Computed values

Compound	Symmetry	Method	Result	experiment
palladium chloride (PdCl$_3$)	C2/c	DFT (r2SCAN)	effective hole mass m$_h$ parallel to [10$\bar{1}$] 0.92 m_e; m$_h$* (∥ b) 1.8 m_e; effective mass of holes at 26° to the bc-plane normal 6.7 m_e	-
Cl3 H3 N1 Sc1	P$\bar{1}$	r2SCAN+rVV10	hole band mass in a direction inclined at 7° to [100] 0.95 m_e; hole mass 12° off the ab-plane normal 4.5 m_e; hole effective mass m$_h$* at 15° from [010] 11 m_e	-
aluminum chromium oxide (Al$_2$CrO$_5$)	Cmcm	r2SCAN+U	c-axis hole effective mass 1.5 m_e; m$_h$* (∥ a) 5.5 m_e; m$_h$* (∥ b) 8.4 m_e	-
tin sulfide (SnS)	I4/m	r2SCAN+rVV10	m* of holes parallel to the (001) plane 0.31 m_e; c-axis hole effective mass 4.2 m_e	SnS (orthorhombic, Pnma): hole mass = 0.2 m_e (single crystal, in the basal plane, infrared free-carrier reflection), hole mass = 0.95 m_e (density-of-states)
calcium bismuth titanium oxide (CaBi$_2$TiO$_6$)	R3	DFT (r2SCAN)	m* of holes parallel to the (001) plane 6.4 m_e; c-axis hole effective mass 7.0 m_e	-
rubidium mercury ruthenium bromide (RbHg$_2$RuBr$_8$)	P$\bar{1}$	r2SCAN+rVV10	hole band mass in a direction inclined at 2° to [100] 1.2 m_e; hole effective mass at 4 degrees from the crystallographic c direction 21 m_e; hole mass 2° off the (010) normal 50 m_e	-
BaFeN3	Pmc21	DFT (r2SCAN)	m$_h$* (∥ a) 1.3 m_e; c-axis hole effective mass 1.5 m_e; m$_h$* (∥ b) 28 m_e	-
cesium copper arsenide (Cs$_2$CuAs)	Cmcm	r2SCAN+rVV10	m$_h$* (∥ a) 1.0 m_e; c-axis hole effective mass 1.5 m_e; m$_h$* (∥ b) 6.3 m_e	-
In2AlSbSe6	C2/c	r2SCAN+rVV10	hole effective mass at 10° from [10$\bar{1}$] 0.85 m_e; m$_h$* (∥ b) 1.6 m_e; hole effective mass at 27° from [101] 2.1 m_e	-
C$_{30}$H$_{28}$N$_2$NiS$_4$	P$\bar{1}$	r2SCAN+rVV10	m$_h$* (∥ a) 15 m_e	-
Ge4 Se6 Si1	Cc	r2SCAN+rVV10	hole band mass in a direction inclined at 7° to [100] 0.44 m_e; m$_h$* (∥ b) 1.4 m_e; hole mass 7° off the ab-plane normal 1.9 m_e	-
H3 La2 P1	P$\bar{3}$m1	DFT (r2SCAN)	m* of holes parallel to the (001) plane 1.1 m_e; c-axis hole effective mass 1.0 m_e	-
O4 Sb1 Y1	C2/c	DFT (r2SCAN)	hole effective mass at 9 degrees from the crystallographic c direction 2.5 m_e; m$_h$* (∥ b) 4.0 m_e; effective mass of holes at 9° to the bc-plane normal 6.4 m_e	-
Cl1 Lu1 O4 Sb2	P4/mmm	DFT (r2SCAN)	m* of holes parallel to the (001) plane 0.70 m_e; c-axis hole effective mass 1.5 m_e	-
C$_4$H$_5$CdN$_2$O$_4$P	P2$_1$/c	r2SCAN+rVV10	effective mass of holes at 16° to the bc-plane normal 1.8 m_e; hole effective mass at 16 degrees from the crystallographic c direction 3.3 m_e; m$_h$* (∥ b) 4.6 m_e	-
sodium lithium lead chloride (NaLiPbCl$_4$)	Imma	r2SCAN+rVV10	c-axis hole effective mass 0.75 m_e; m$_h$* (∥ a) 2.5 m_e; m$_h$* (∥ b) 2.8 m_e	-
indium gallium tin fluoride (InGaSnF$_6$)	P3m1	r2SCAN+rVV10	m* of holes parallel to the (001) plane 3.7 m_e; c-axis hole effective mass 5.5 m_e	-
C$_6$H$_8$CuN$_6$O$_8$	P2$_1$/c	r2SCAN+rVV10	hole band mass in a direction inclined at 20° to [100] 8.8 m_e; m$_h$* (∥ b) 16 m_e; hole mass 20° off the ab-plane normal 39 m_e	-
burpalite (Na$_2$CaZrSi$_2$O$_7$F$_2$)	-	DFT (r2SCAN)	m$_h$* (∥ a) 10 m_e; m$_h$* (∥ b) 13 m_e; c-axis hole effective mass 22 m_e	-
Ba2VSi2O8	P4bm	r2SCAN+U	m* of holes parallel to the (001) plane 6.5 m_e	-
Dy1 Na1 S1 Se1	R3m	DFT (r2SCAN)	m* of holes parallel to the (001) plane 0.60 m_e; c-axis hole effective mass 4.3 m_e	-
calcium iron oxide (CaFe$_5$O$_7$)	Cmcm	r2SCAN+U	m$_h$* (∥ b) 6.1 m_e; m$_h$* (∥ a) 8.7 m_e	-
C19H14O4	P-1	r2SCAN+rVV10	hole effective mass at 4° from [1$\bar{1}$1] 3.2 m_e; hole band mass in a direction inclined at 22° to [100] 9.3 m_e	-
monoclinic Gd$_2$WO$_6$	-	DFT (r2SCAN)	c-axis hole effective mass 0.97 m_e	-